Computed values

Formula & Symmetry & System & Theory & Result \\
\hline
trigonal CoPdNi & #156 & biaxial ε$_∥$ = +3%, (11$\bar{2}$0) plane & EAM (force field) & strain-induced change in total energy 17.93 meV atom⁻¹; mean in-plane normal stress in the tension-positive convention 7.450 GPa \\
trigonal Al$_3$Sb$_2$As & #156 & - & DFT (PBEsol) & volume 27.1 A^3/atom \\